First-principles data

According to r²SCAN+rVV10, LaYb3S6 in P21/m has a formation energy per atom of -2.20 eV/atom.

According to DFT-r2SCAN, orthorhombic Cu8SiS6 has a formation energy per atom of -0.33 eV/atom.

According to DFT-r2SCAN, Au2GaSn in Pmmn has a formation energy per atom of -0.15 eV/atom.

At the DFT-r2SCAN level, Sr5Sn4 in C2/m shows a formation energy per atom of -0.76 eV/atom.

At the r²SCAN+U+rVV10 level, RbPbCuCl5 in C2/c shows a formation energy per atom of -1.30 eV/atom.

According to r²SCAN+rVV10, LaBi3 in I4/mmm has a formation energy per atom of -0.61 eV/atom.

According to DFT-r2SCAN, La3RuSi3 in C2/m has a formation energy per atom of -0.79 eV/atom.

At the r²SCAN+rVV10 level, bismuth phosphide in C2/m shows a formation energy per atom of 0.05 eV/atom.

At the DFT-r2SCAN level, Hf2Mn3Ga in R-3m shows a formation energy per atom of -0.28 eV/atom.

According to DFT-r2SCAN, Rb4LiPu3O12 in Fmm2 has a formation energy per atom of -2.47 eV/atom.

According to DFT-r2SCAN, ScW2Mo8 in C2/m has a formation energy per atom of 0.01 eV/atom.

At the DFT-r2SCAN level, LiY5S6 in C2/m shows a formation energy per atom of -2.24 eV/atom.